First-principles data

WC gives LiTl₃Ga₃Bi intermetallic [P4mm] a V/N of 24.0 Å³ per atom. PET-OMat-S (machine-learned potential) gives HfZrO4 [P4/mmm] a V/N of 11.0 Å³ per atom. PBE+D3(BJ) predicts that ZrMoPI [Pmm2] has a V/N of 20.5 Å³ per atom. PBE gives ordered MgS₀.₅Se₀.₅ [P3m1] a V/N of 24.9 Å³ per atom.